Computed values

- Sc2Mg6N (No. 164), compare: mixture: LDA against the same mixture relaxed again energy above the competing phase assemblage in the local-density approximation 5 meV per atom
- PtGe2S2(0001) surface (No. 148): r²SCAN+rVV10 surface formation energy 0.98 J m⁻²
- CsTaW2N6(102) surface (No. 141): r²SCAN (remark: perhaps lowered by a distortion) surface formation energy 1.44 J m⁻²
- TlCu3Sc2S5 (Cmcm): r²SCAN formation energy from the elements -1.21 eV per atom